Calculated properties

| crystal | space group | system | method | energy of substitution [eV] |
|---|---|---|---|---|
| lithium monophosphide | P21/c | Mg_Li center (9-fold site), 1 in 32 | r2SCAN | 1.3 |
| D019 Ni3Sn | - | Lu_Sn center, 1 in 6 | PBEsol | -0.3 |